r2SCAN+rVV10 predicts that monoclinic MnTeSe$_4$ [#10] has a free-carrier plasma frequency of 1.99 eV, a Fermi-surface rms average of v$_F$ of 3.76 ×10⁵ m/s, a product of electrical resistivity ρ and carrier mean free path λ of 50.1 ×10⁻¹⁶ Ω m², a minimum unscreened plasma frequency of 1.63 eV, a max. plasma freq. of 2.46 eV and a resistivity–mean free path product along the best axis of 35.1 ×10⁻¹⁶ Ω m².

DFT-r2SCAN predicts that cubic TaFe$_4$Co [#216] has a free-carrier plasma frequency of 3.11 eV, a Fermi-surface rms average of v$_F$ of 2.00 ×10⁵ m/s, a product of electrical resistivity ρ and carrier mean free path λ of 13.7 ×10⁻¹⁶ Ω m² and a transport spin polarization of 48 %.

DFT-r2SCAN predicts that orthorhombic YMg$_2$Zn [#63] has a free-carrier plasma frequency of 3.72 eV, a Fermi-surface rms average of v$_F$ of 5.37 ×10⁵ m/s, a product of electrical resistivity ρ and carrier mean free path λ of 19.8 ×10⁻¹⁶ Ω m², a minimum unscreened plasma frequency of 2.90 eV, a max. plasma freq. of 4.64 eV and a resistivity–mean free path product along the best axis of 12.8 ×10⁻¹⁶ Ω m².

DFT-r2SCAN predicts that Pd5Cd [Cmmm] has a free-carrier plasma frequency of 4.83 eV, a Fermi-surface rms average of v$_F$ of 3.59 ×10⁵ m/s, a product of electrical resistivity ρ and carrier mean free path λ of 10.2 ×10⁻¹⁶ Ω m², a minimum unscreened plasma frequency of 4.12 eV, a max. plasma freq. of 5.44 eV and a resistivity–mean free path product along the best axis of 8.01 ×10⁻¹⁶ Ω m².